Computed values

Compound; Case; Theory; Remark; Result
vacuum-separated ZrO2 (101) slab containing 5 cation planes and constructed from the tetragonal structure (space group P42/nmc); indices based on a 3.6 × 3.6 × 5.2 Å unit cell, +1.5% in-plane biaxial strain, no adsorbates; LDA on r2SCAN+rVV10 geometries; "not checked against measurements; it may have no barrier to the lower form; only metastable"; "surface energy (mean of both faces, relative to the equally strained crystal) 1.48 J/m²; energy relative to the bulk monoclinic (P21/c) phase without strain 513.4 meV per cation; magnitude of the difference between its faces' vacuum levels 0.01 eV"
m-HfO2 (100) slab in vacuum (P21/c, 6 cation layers); 1×2 surface cell, no adsorbates; HSE06 on r2SCAN+rVV10 geometries; not checked against measurements; "surface energy (mean of both faces) 1.82 J/m²; energy relative to the bulk monoclinic (P21/c) phase 515.5 meV per cation; magnitude of the difference between its faces' vacuum levels 0.00 eV"